Computed values

compound & case & functional & remark & result \\
\hline
W on Ni's site in amorphous Ni50Ta50 & mean over sites & PBEsol on r²SCAN geometries & not checked against measurements; a learned potential made the glass; only 2 sites gave a value; sites were chosen for an easy hop of the host's atom & vacancy binding energy, E$_b$, with a neighbouring Ni vacancy (positive if attractive) 0.21 eV \\
Cu_Ni substitutional defect in amorphous Zr$_{61}$Ni$_{39}$ & unweighted average over sites & DFT-r2SCAN & not checked against measurements; a learned potential made the glass; only 2 sites gave a value; sites were chosen for an easy hop of the host's atom & vacancy binding energy, E$_b$, with a neighbouring Ni vacancy (positive if attractive) -0.10 eV; jump barrier into an adjacent nickel vacancy 0.15 eV \\